Simulation summary

* fcc iridium bicrystal with a Σ5 (210) symmetric tilt boundary, common axis [001]: RPBE (remark: the same calculation in r2SCAN missed its lab check) grain boundary energy 1.504 J/m²
* (203)/[010] STGB in C11b WSi2: r²SCAN (remark: not checked against measurements; a lower structure may exist) grain boundary energy 2.133 J/m², excess volume per area 0.28 Å
* Σ31 (7-32)[11-2] symmetric tilt grain boundary in CsCl-type IrAl: GGA-PBEsol (remark: not checked against measurements) grain boundary energy 1.526 J/m²
* Σ21 (4-21)[11-2] symmetric tilt grain boundary in diamond-cubic Si: r²SCAN (remark: not checked against measurements) grain boundary energy 0.769 J/m², excess volume per area 0.18 Å
* the Σ3 (22-1)/(001)[1-10] asymmetric tilt grain boundary in rock-salt MgO: r²SCAN (remark: not checked against measurements) grain boundary energy 2.450 J/m², excess volume per area 0.91 Å
* Σ65 (740)[001] symmetric tilt grain boundary in fcc Al: r²SCAN (remark: this method missed its lab check) grain boundary energy 0.665 J/m², excess volume per area 0.47 Å
* diamond-structure C asymmetric tilt GB (Σ = 3, GB planes (22-1) and (001), tilt axis [1-10]): RPA (remark: not checked against measurements; a coarse k-mesh; a lower structure may exist) grain boundary energy 3.727 J/m²
* Σ9 (111)/(-1-15)[1-10] asymmetric tilt grain boundary in rock-salt HfN: r²SCAN (remark: not checked against measurements; a lower structure may exist) grain boundary energy 1.705 J/m², excess volume per area 0.81 Å